{"formula": "Pd₅Zn₆", "sg": "C2/m, no. 12", "xc": "SOGGA", "density of states within about 0.4 eV of the Fermi level [states/eV per atom]": 0.314}
{"formula": "ZrCu₇Al₅", "sg": "Cm, no. 8", "xc": "HSE03", "density of states within about 0.4 eV of the Fermi level [states/eV per atom]": 0.245}
{"formula": "rock-salt InSe", "xc": "TASK", "density of states within about 0.4 eV of the Fermi level [states/eV per atom]": 0.407}
{"formula": "Ag6InSn", "sg": "P-6m2", "xc": "r²SCAN+D3(BJ)-ATM+SOC", "remark": "doubtful", "density of states within about 0.4 eV of the Fermi level [states/eV per atom]": 0.250}
{"formula": "SnGe₆Si", "sg": "R3, no. 146", "case": "neutral Ge-on-Sn antisite, calculated in a cell of 32 atoms", "xc": "vdW-DF-cx", "density of states within about 0.4 eV of the Fermi level [states/eV per atom]": 0.171}
{"formula": "TiNbRu₂", "sg": "P4/mmm, no. 123", "case": "neutral vacant Nb site, calculated in a cell of 32 atoms", "xc": "MS-B86bl", "density of states within about 0.4 eV of the Fermi level [states/eV per atom]": 0.529}
{"formula": "CaAuZn2Ge", "sg": "I4mm", "xc": "WC", "density of states within about 0.4 eV of the Fermi level [states/eV per atom]": 0.331}
{"formula": "Na₂MgIrO₄", "sg": "P2/m, no. 10", "case": "N dopant on an O site (6-fold site), substituted fraction x = 1/16", "xc": "DFT-LDA", "density of states within about 0.4 eV of the Fermi level [states/eV per atom]": 0.433, "spin polarisation near the Fermi level [%]": 2.22, "net spin moment of the cell [μB]": 2.138, "largest spin moment on one atom [μB]": 0.595}